Calculations on W3Ti in Immm, orthorhombic with r2SCAN yield a mass per unit volume of 15.71 g/cc, an avg. NN distance r_NN of 2.712 Å, an a-axis lattice constant of 3.157 Å, a b-axis lattice constant of 4.453 Å, a c of 9.014 Å and a W-site bond distance averaged over the first neighbor shell of 2.877 Å. Calculations on ordered Ga0.25Al0.75As in P3m1, trigonal with r2SCAN yield a mass per unit volume of 4.089 g/cc, an avg. NN distance r_NN of 2.455 Å, an a-axis lattice constant of 4.003 Å, a c of 13.18 Å and an average Ga-site bond length (4 nearest neighbors) of 2.459 Å.